Simulation summary

NaAg2CuI4 (P-42m) / DFT (r2SCAN) (remark: doubtful: the cell and its end members may not have kept one structure) / energy of mixing from Na3CuI4 and Ag3CuI4 in the P-43m structure: 5.028 meV/atom